Computed values

* reduced-density amorphous InGaZnO₄ (ρ = 5.24 g cm⁻³), O atom (bonded to 3 Ga; 3.21 Å from the defect) at interstitial H (charge +1; as a hydroxyl; nearest metals Ga at 2.3 Å, Zn at 2.5 Å, In at 2.6 Å, Ga at 2.8 Å and Zn at 3.4 Å): DFT (r2SCAN) (remark: not checked against measurements; a learned potential made the glass; includes a lasting rearrangement of the glass; without the cell's charged background, about 0.2 eV higher per unit of positive charge; with the core hole its sign may differ) O 1s XPS binding energy shift (initial-state approximation) referenced to the mean of all O sites in the defect-free film 0.36 eV, ΔEB(O 1s, initial state) with respect to the same site in the defect-free cell 0.07 eV